Computed values

Crystal  Symmetry  Case  Functional  Remark  Result
a-InGaO (In:Ga = 1:1)  -  O atom (bonded to 2 Ga; 2.94 Å from the defect) at interstitial H (charge +1; as a hydroxyl; nearest metals In at 2.5 Å, In at 2.6 Å, In at 2.7 Å, Ga at 2.8 Å and Ga at 2.8 Å)  DFT-r2SCAN  not checked against measurements; a learned potential made the glass; includes a lasting rearrangement of the glass; without the cell's charged background, about 0.2 eV higher per unit of positive charge; with the core hole its sign may differ  initial-state oxygen 1s core-electron binding energy minus its mean value in the film without defects -0.79 eV; O 1s binding energy shift in the initial-state approximation, relative to the same atom without the defect -0.11 eV
tantalum disilicide (TaSi2)  P6222  N_i center, N at its preferred site, with 2 Si and 1 Ta in its coordination shell  DFT-r2SCAN  -  Bader charge on N -2.17 e; V_Bader(N) 10.9 Å3
V_O defect in the interface region of a-Al2O3 on a-SiO2  -  2.6 Å into the amorphous Al2O3 from interface 1, total charge 0, reaction: the O vacancy + H2 → 2 H on its cations  RPBE + transition-state theory with a kT/h prefactor  one path at one site in one model; not checked against measurements  order of magnitude, log10(k/s⁻¹), of the forward rate with zero-point vibrational energy correction at 125 °C 10.2; order of magnitude, log10(k/s⁻¹), of the forward rate with zero-point vibrational energy correction at 400 °C 11.5; log10 k_−1 (k_−1 in s⁻¹, reverse step, ZPE-corrected) at 125 °C -12.5; log10 k_−1 (k_−1 in s⁻¹, reverse step, ZPE-corrected) at 400 °C -1.9
cleavage of the Si–Si bond in the Si cluster model Si(OH)3-SiF3 by HF in water  -  associative pathway, 3 additional explicit waters, etchant concentration 1 mol/L  ωB97M-V/SMD//B3LYP-D4  this method missed its lab check  electronic energy change on forming the reactant complex from the isolated reactants -35.8 kJ/mol; electronic energy of the first saddle point (Si–F bond making with 2 H transfers) relative to the separated-reactant asymptote -30.9 kJ/mol; E_el(INT1, adduct) − E_el(separated reactants) -60.3 kJ/mol; E_elec of the Si–Si cleavage transition state TS2 relative to the sum of the isolated reactant energies -33.8 kJ/mol; E_elec rel. to isolated reactants (2nd intermediate, bond broken, new group on centre) -65.9 kJ/mol; ΔE(TS3, H transfer) relative to isolated reactants -55.2 kJ/mol
C-type yttrium oxide  -  Zr_Y center, Y site with O coordination number 6 and average bond distance 2.28 Å, supercell moment 0 μB for charge +1, 1 μB for charge 0, metastable atomic arrangement for charge +1  HSE06 + one-dimensional multiphonon theory  from an extrapolated curve; near or past the s-wave limit, so it only shows fast capture; such values missed their lab check badly, and real capture can be far faster  electron capture cross section by direct multiphonon emission at 300 K for the defect in charge state +1 6.7e-14 cm²; electron capture cross section by direct multiphonon emission at 150 K for the defect in charge state +1 8e-14 cm²; electron capture cross section by direct multiphonon emission at 450 K for the defect in charge state +1 6.2e-14 cm²; electron capture coefficient C_n at 300 K by direct multiphonon capture, initial charge state +1 1.1e-06 cm³/s; E_σ for electron capture near 300 K, initial charge state q = +1 0.00 eV
excess chlorine atom in a-Ru80P20  -  in one cell, at the highest saddle of the easiest endless path, with nearby atoms Ru 2.18, Ru 2.22, Ru 2.23, Ru 2.28, Ru 2.54, Ru 2.71 Å away, without zero-point energy  PBEsol on rescaled r²SCAN geometries  not checked against measurements; for H in metallic glasses such barriers are mostly above the measured ones; a learned potential made the glass  E_a,perm (per atom, vs. Cl2 gas) 4.32 eV; E_a,diff 2.59 eV
XeF2 over fluorinated rutile SnO2(110) bearing F at 4.7 nm⁻² in terminal and 4.7 nm⁻² in bridging sites  -  non-dissociative adsorption, θ = 0.78 nm⁻²  r²SCAN+rVV10  -  surface distortion energy 0.07 eV; adsorbate preparation energy 0.01 eV; E_int between the deformed adsorbate and surface -0.56 eV; adsorption energy contribution from nonlocal vdW correlation -0.18 eV; ΔZPE of adsorption 0.02 eV; highest normal-mode wavenumber of the adsorbate in the harmonic approximation 548 cm⁻¹
a-InGaO (In:Ga = 2:1)  -  108 O atoms, quenched structure 4, no defects  LAK on r²SCAN geometries  such values missed their lab check; a learned potential made the glass  average magnitude of the ¹⁷O quadrupole coupling constant C_Q over all O atoms 3.17 MHz; mean oxygen-17 quadrupolar coupling magnitude C_Q for the 43 atoms with 3 metal nearest neighbours 4.24 MHz; mean oxygen-17 quadrupolar coupling magnitude C_Q for the 65 atoms with 4 metal nearest neighbours 2.46 MHz
a-InZnO (In:Zn = 1:5)  -  O atom (bonded to 4 Zn; 3.32 Å from the defect) at an O vacancy holding one H (charge +1; as H on metal; the missing O was bonded to 4 Zn; nearest metals Zn at 1.9 Å, Zn at 1.9 Å, Zn at 2.1 Å, Zn at 2.6 Å and Zn at 3.2 Å)  DFT-r2SCAN  such values missed their lab check; a learned potential made the glass  ¹⁷O NMR quadrupolar coupling parameter C_Q -2.57 MHz; asymmetry parameter of the nuclear quadrupole interaction 0.41
4H-SiC(11-20) with 29.8 H per nm² adsorbed onto the initially bare surface  -  1.07 nm² supercell  r²SCAN+rVV10  a rebuilt layer, which a real surface needn't reach; from a provisional projection  mean ICOHP in the unmodified structure for the back bonds to Si that remain intact when surface C binds 2 added H and is lifted -8.88 eV; average ICOHP of the intact C–Si back bonds after modification for a lifted surface C atom bonded to 2 added H -6.62 eV
clean (110) face of GeO2 in the tetragonal rutile structure  -  etch step F2(g) → F (on 1 Ge) + F (on 1 O) (F2 breaking its F-F bond), cell area 1.07 nm²  r²SCAN+rVV10  not checked against measurements; sensitive to the slab's thickness  reactant adsorption energy (negative if bound) -0.30 eV; ΔE_rxn from isolated reactants to product -2.56 eV
HfZrO4  Pc  Al on Hf's site next to Ta on Hf's site, polar orthorhombic phase, Hf and Zr in alternate (001) planes, charge -1, spin 1/2, about C1 symmetry, nucleus: Zr with 7 O at 2.08 to 2.29 Å, 3.39 Å from the atom with the most spin  DD-PBE0 on HSE06 geometries  hardly checked against measurements for such a metal; the isotropic part lacks core polarization  ⁹¹Zr dipolar hyperfine term T (A∥ = a_iso + 2T) 0.66 MHz